Calculated properties

formula, space group, functional, calculated smallest direct gap [eV]
CdHgSe2 (cadmium mercury selenide), P3m1, HSE06 hybrid DFT, 0.318